- clean (111) surface of Cu$_2$O, surface Cu atom (bonded to O, and to Cl of the adsorbate; 0.7 Å below the adsorbate-free surface's top heavy atom; one of 3 alike) beside the adsorbed product of the step HfCl4 → HfCl3* + Cl*, surface concentration Γ = 0.81 nm⁻²: PBEsol ΔSCF on r2SCAN+rVV10 geometries (remark: its lab check passed, but had no case like this; another termination may be more stable; the surface is metastable, as it has a lower form; the product may have lower forms; less sure, as electrons probably drifted into a level that the hole pulls down; less sure for a transition metal in a compound) Cu 2p3/2 binding energy shift relative to the substrate peak -0.06 eV